Calculated properties

| crystal | space group | case | theory | remark | result |
|---|---|---|---|---|---|
| Hf<sub>0.5</sub>Zr<sub>0.5</sub>O<sub>2</sub>:Pr (Pca2₁, 6.25% cation-site substitution, 1.56% of O sites vacant for charge balance) | - | fully relaxed (zero stress), one Hf<sub>15</sub>Zr<sub>15</sub>Pr<sub>2</sub>O<sub>63</sub> SQS realization, single ferroelectric domain, Voigt axes 1 ∥ long lattice vector and 3 ∥ P counted from fluorite | r2SCAN+rVV10 | - | e33^clamped-ion 0.60 C m⁻²; piezoelectric tensor component e33, internal-displacement contribution -2.19 C m⁻²; C33 (clamped-ion) 423 GPa |
| gaseous PH2(NHMe) | - | name: (methylamino)phosphine | binary-encounter-Bethe (BEB) theory on G0W0 levels//ωB97X-D3(BJ) | not checked against measurements | total ionization cross section at an incident electron energy of 10 eV 0.0871 Å²; total ionization cross section at an incident electron energy of 12 eV 0.711 Å²; total ionization cross section at an incident electron energy of 15 eV 1.78 Å²; total ionization cross section at an incident electron energy of 20 eV 4.06 Å²; total ionization cross section at an incident electron energy of 30 eV 7.31 Å²; total ionization cross section at an incident electron energy of 50 eV 9.76 Å² |
| polar orthorhombic (Pca21) ZrO<sub>2</sub> with Se on 1.56% of the anion sites | - | mechanically free Zr<sub>32</sub>O<sub>63</sub>Se cell, single-domain switching by way of Pbcm, oxygen traversing the cation layers | DFT (r2SCAN) | the same calculation in r2SCAN+rVV10 missed its lab check; real films switch at far lower fields | E<sub>c</sub>,int from the path's maximum slope, forward direction 12.7 MV/cm; intrinsic coercive field from the maximum slope of the switching path, backward 12.6 MV/cm |
| LiAl | Fd-3m | interstitial N next to a vacancy of Li | PBEsol + defect scattering theory | not checked against measurements; only metastable, as the same atoms are lower as a pair | specific residual resistivity (dilute limit) 125 μΩ cm per at.% |
| amorphous In-Zn oxide (In:Zn = 5:1) | - | In atom (with a share of the trapped electrons; neighbours O at 2.06, 2.11, 2.20 and 2.21 Å; nearest metal Zn at 3.06 Å; 2.06 Å from the defect) at an O vacancy (charge 0; the missing O was bonded to 3 In and 1 Zn; nearest metals In at 2.1 Å, Zn at 2.1 Å, In at 2.1 Å, In at 2.4 Å and In at 3.8 Å) | r2SCAN ΔSCF | not checked against measurements; a learned potential made the glass; it may ionize in a larger cell | In 3d core-level shift (CLS) from the mean In binding energy in the pristine film -0.49 eV |
| the reaction Mo((CH3)3CN)2Cl2* → Mo((CH3)3CN)Cl2* + (CH3)3CN* on Mo(110) precovered with 3.4 C2H5 per nm² | - | 1.75 nm² cell | harmonic transition-state theory on RPBE//rev-vdW-DF2 | it may split as it lands; may be too fast, as any rise to the separated fragments isn't counted | log10 of the forward rate constant in s⁻¹ at 200 °C -1.9; log10 of the forward rate constant in s⁻¹ at 300 °C 0.5; log10 of the forward rate constant in s⁻¹ at 400 °C 2.2 |
| CH<sub>3</sub>CH<sub>2</sub>CH* → CH<sub>3</sub>CH<sub>2</sub>C* + H* step on the (101) face of Al/Cu-terminated θ-CuAl<sub>2</sub> | - | - | harmonic transition-state theory on optB88-vdW//rev-vdW-DF2 | the same calculation in rev-vdW-DF2 missed its lab check on barriers | log10 of the forward rate constant in s⁻¹ at 200 °C 1.3; log10 of the forward rate constant in s⁻¹ at 300 °C 3.3; log10 of the forward rate constant in s⁻¹ at 400 °C 4.8; common logarithm of the rate constant of the back reaction in s⁻¹ per site, at 300 °C and unit coverages 6.1 |
| a-GaZnO (Ga:Zn = 1:2) | - | O atom (bonded to 1 Ga and 3 Zn; 2.94 Å from the defect) at interstitial H (charge -1; as H on metal; nearest metals Zn at 1.6 Å, Zn at 1.7 Å, Zn at 2.9 Å, Zn at 3.1 Å and Ga at 3.2 Å) | HSE06 on r2SCAN geometries | such values missed their lab check; a learned potential made the glass; usually not the lowest form at this charge | ¹⁷O NMR quadrupolar coupling parameter C_Q 3.11 MHz |
| theta-Al<sub>2</sub>O<sub>3</sub> | - | silicon-magnesium pair (Si<sub>Al</sub>–Mg<sub>Al</sub>), minimum-energy configuration at every charge state | HSEsol | not checked against measurements | ΔV<sub>rel</sub> (q = +1, E<sub>F</sub> = E<sub>V</sub>) 3.9 Å3; defect relaxation volume in charge state +1 at E<sub>F</sub> = E<sub>CBM</sub> 11.0 Å3 |
| amorphous oxide with a metal composition of In:Ga:Zn = 1:2:1 | - | O atom (bonded to 1 In and 2 Ga; 2.91 Å from the defect) at an O vacancy (charge +2; the missing O was bonded to 2 Ga and 2 Zn; nearest metals Ga at 2.1 Å, Zn at 2.2 Å, Zn at 2.5 Å, Ga at 2.6 Å and Ga at 3.4 Å) | DFT (r2SCAN) | such values missed their lab check; a learned potential made the glass | ¹⁷O NMR quadrupolar coupling parameter C_Q 4.93 MHz; EFG asymmetry parameter η 0.35 |
| neutral complex [Ba(C<sub>2</sub>H<sub>6</sub>O<sub>7</sub>P<sub>2</sub>)(H<sub>2</sub>O)<sub>7</sub>] in water | - | tricapped trigonal prismatic, singlet, ligand bound by 2 phosphoryl O, protonated at alcohol O and phosphoryl O ×2; ligand, in any protonation state: 1-hydroxyethane-1,1-diphosphonate | B3LYP-D4/C-PCM with no outer waters | - | bond length r(O-H) at the H bearing the most positive charge 0.973 Å; zero-point energy 712.4 kJ mol⁻¹; co-ordination number of the barium centre 9 |
| (101) surface of α-cristobalite SiO<sub>2</sub> with 4.9 Q³ silanols/nm² | - | band of the Si-O stretch of OH bonded to Hf and Si (mixed with the Hf-O stretch of O bonded to Hf and La; one mode per cell) at the reacting site after the step La-O-H* + HfCl4 → La-O-HfCl3* + HCl (earlier: LaCp3 binds at O-H and loses Cp as CpH, then H2O replaces the grafted group's Cp with OH, releasing CpH (twice)), cell area 1.6 nm² | r2SCAN+rVV10 | not checked against measurements; the product may have lower forms | IR intensity per cell from the dynamic dipole normal to the surface 27 km/mol |